4-coordinated vacancy neighboring one dopant atom in Y-doped polar HfO2 for Δμ(O) = −4.5 eV by VASP (PBEsol, Makov-Payne) (remark: Fermi level 2 eV below the conduction edge) → energy of formation 1.51 eV
four-coordinate F with Ge and Mg neighbors in ZrO2 (Δμ(O) = −3 eV) by HSE06 (remark: Fermi level 2 eV below the conduction edge) → energy of formation 1.64 eV